DFT results

formula; symmetry; method; magnetic moment [μB/atom]
monoclinic Sr2Bi2ICl; P2_1/m, monoclinic; rev-vdW-DF2; 0.00
PbFCl-type strontium bromide fluoride; -; r²SCAN+rVV10; 0.00
monoclinic Li9Al4; C2/m, monoclinic; r²SCAN+rVV10; 0.00
ScNb2B4C; R-3m; DFT (PBEsol); 0.00
orthorhombic LaRhH5; Immm, orthorhombic; r²SCAN+rVV10; 0.00
rhombohedral Rb2TiWO6; R3m, rhombohedral; r2SCAN meta-GGA; 0.00
orthorhombic Cs2RbBiO4; Pmmn, orthorhombic; r²SCAN+rVV10; 0.00
triclinic HgInF4; P-1, triclinic; HSE06 hybrid DFT; 0.00
MgZnGeTe3; P3m1; r²SCAN+rVV10; 0.00
tetragonal CsRuCuAs2; I-4m2, tetragonal; r2SCAN meta-GGA; 0.00
KNaSn2Br6; R3; r²SCAN+rVV10; 0.00
antiperovskite La3InC; -; r2SCAN meta-GGA; 0.00
tetragonal SrPt3B; P4mm, tetragonal; r2SCAN meta-GGA; 0.00
monoclinic ReAuP4; C2/m, monoclinic; r2SCAN meta-GGA; 0.00
orthorhombic MgHF; Cmmm, orthorhombic; HSE06 hybrid DFT; 0.00
Cu2SeI; P-3m1; r2SCAN meta-GGA; 0.00